DFT results

Within rev-vdW-DF2//r²SCAN+rVV10, tetrakis(dimethylamido)hafnium adsorbed on a full inhibitor layer of acetylacetone (enol) (bound by Hacac + OH* → C5H7O2* + H2O; 2.5 per nm²), less one molecule per cell, on disordered RuO2 on Ru(0001) with an OH density of 3.8 nm⁻² (ruthenium native-oxide model) (cell footprint 1.57 nm²) (remark: not checked against measurements; its electronic state is in doubt; one patch of a glass that a learned potential made) is found to have a non-dissociative adsorption energy (negative if bound) of -1.32 eV.